{"formula": "Cd2SSe", "sg": "I-42d", "xc": "DFT-r2SCAN", "lowest optical phonon at the zone centre (negative if imaginary) [cm⁻¹]": 46.43}
{"formula": "La2NiO2", "sg": "I4/mmm", "xc": "DFT-r2SCAN", "remark": "doubtful: the cell's symmetry or starting geometry may have kept it from a lower structure", "density [g/cm³]": 7.201, "mean distance to the nearest neighbour [Å]": 2.367, "lattice constant a [Å]": 3.573, "lattice constant c [Å]": 13.31, "mean distance from the O site to its first shell of neighbours [Å]": 2.268}